Simulation summary

B1 sodium iodide by optB88-vdW -> TO(Γ) frequency 119 1/cm [experiment: zone-centre TO phonon = 117 cm⁻¹ (infrared reflectivity oscillator fit)]
wurtzite indium nitride (space group P6$_3$mc, no. 186) by HSE06+D3 (remark: the highest polar mode's) -> TO(Γ) frequency 494 1/cm [experiment: zone-centre TO phonon = 476 cm⁻¹ (hexagonal)]
boron nitride (BN) (space group F$\bar{4}$3m, no. 216) by HSE06+D3 -> TO(Γ) frequency 1100 1/cm [experiment: zone-centre TO phonon = 130.9 meV, or 1056 cm⁻¹ (zincblende)]
B3 aluminum phosphide by LAK -> TO(Γ) frequency 446 1/cm [experiment: zone-centre TO phonon = 439 cm⁻¹ (sphalerite, 298 K)]
fluorite-type SrCl2 (space group Fm-3m) by revPBE+D3 -> TO(Γ) frequency 136 1/cm [experiment: zone-centre TO phonon = 147 cm⁻¹ (fluorite)]
cubic cadmium fluoride by DFT-HSE06 -> TO(Γ) frequency 203 1/cm [experiment: zone-centre TO phonon = 202 cm⁻¹ (fluorite, single crystal, 295 K)]
potassium thioantimonate (K$_3$SbS$_4$) (space group Cmc2$_1$, no. 36) by B3LYP (remark: the highest polar mode's) -> TO(Γ) frequency 366 1/cm
cubic perovskite barium zirconate by revTPSS (remark: the highest polar mode's) -> TO(Γ) frequency 503 1/cm
rock salt europium selenide by optB88-vdW -> TO(Γ) frequency 140 1/cm [experiment: zone-centre TO phonon = 130 cm⁻¹ (cubic, 4.2 K, Raman scattering)]
niningerite (magnesium sulfide) by HSE06+D3 -> TO(Γ) frequency 267 1/cm [experiment: zone-centre TO phonon = 251 cm⁻¹ (NaCl type)]
cubic niobium carbide by r2SCAN+D3 -> TO(Γ) frequency 522 1/cm [experiment: zone-centre TO phonon = 17 THz (zone-centre optical mode, TO and LO not distinguished)]
rock salt potassium bromide by r2SCANh -> TO(Γ) frequency 116 1/cm [experiment: zone-centre TO phonon = 114 cm⁻¹]
rock-salt RbCl (space group Fm-3m) by AM05 -> TO(Γ) frequency 99.1 1/cm [experiment: zone-centre TO phonon = 119 cm⁻¹ (far-infrared spectroscopy)]
chalcopyrite silver gallium sulfide (space group I$\bar{4}$2d, no. 122) by DFT-PBEsol (remark: the highest polar mode's) -> TO(Γ) frequency 351 1/cm
K3GdF6 (space group P21/c) by r2SCAN+rVV10 (remark: the highest polar mode's) -> TO(Γ) frequency 384 1/cm
sphalerite (zinc sulfide) by vdW-DF3-opt2 -> TO(Γ) frequency 271 1/cm [experiment: zone-centre TO phonon = 271 cm⁻¹ (zincblende, 300 K)]
wolframite-type manganese tungstate by revPBE+D3 (remark: D3 may have made this false; the highest polar mode's) -> TO(Γ) frequency 789 1/cm
trigonal lithium hexafluorozirconate by BLYP (remark: the highest polar mode's) -> TO(Γ) frequency 467 1/cm
CaWO4 (space group I41/a) by DFT-PBE (remark: the highest polar mode's) -> TO(Γ) frequency 769 1/cm
cubic SrTiO3 (space group Pm-3m) by DFT-PBE (remark: the highest polar mode's) -> TO(Γ) frequency 509 1/cm
CsCl-type thallium iodide by r2SCAN+D3 -> TO(Γ) frequency 31.3 1/cm [experiment: zone-centre TO phonon = 52 cm⁻¹ (CsCl type)]
Cs2HfF6 (space group P-3m1) by RPBE (remark: the highest polar mode's) -> TO(Γ) frequency 428 1/cm
lithium metagermanate (Li$_2$GeO$_3$) (space group Cmc2$_1$, no. 36) by DFT (LDA) (remark: the highest polar mode's) -> TO(Γ) frequency 806 1/cm
spinel zinc thiochromite (space group Fd$\bar{3}$m, no. 227) by PBE+D3 (remark: D3 may have made this false; the highest polar mode's) -> TO(Γ) frequency 369 1/cm